Calculated properties

r²SCAN run on BaSr3O4 (space group Pm-3m) finished: atomic volume = 18.3 Å³/atom
r²SCAN run on LiRu3Al4(011) (space group Pmmm, #47) finished: surface energy per unit area = 2.01 J/m²
HSE run on Na8Tl7Ni8GeF48 (space group C2, #5) (remark: the magnetic order is undecided) finished: total magnetic moment per atom = 0.07 μ_B/atom
r²SCAN run on Ti3Ni20B6(311) (space group Fm-3m, #225), non-spin-polarized finished: workfunction = 4.83 eV
r²SCAN run on Tl3SbO7 (space group Cmcm, #63) finished: total magnetic moment per atom = 0.00 μ_B/atom
r²SCAN run on Gd3Sn (space group Pm-3m) finished: energy cost of the most favourable interchange of two atoms of different species = 2.40 eV
r²SCAN run on ZrIr (space group Cmcm, #63) finished: DFT-r2SCAN adsorption energy of atomic hydrogen = -1.03 eV, r2SCAN adsorption energy of H relative to that of S = 1.63 eV
r2SCAN+rVV10 run on Ag16Cd7PdGe8Te8Se24 (space group Cm, #8) finished: ΔE_f = -0.27 eV/atom
r2SCAN+rVV10 run on pavonite (AgBi3S5) finished: shear modulus of elasticity = 20 GPa, Young's modulus (Y) = 53 GPa
r²SCAN run on Ba2Sr2Au3 (space group I2_13, #199) finished: atomic volume = 34.2 Å³/atom
r2SCAN+rVV10 run on SrCuScTe3 (space group Cmcm, #63) finished: ρ = 5.83 g/cc, formation energy with respect to competing phases = -7 meV per atom, cohesion energy = 4.27 eV/atom
GGA-PBEsol run on HfNi6Si4(10-14) (space group R-3m, #166), non-spin-polarized finished: workfunction = 4.76 eV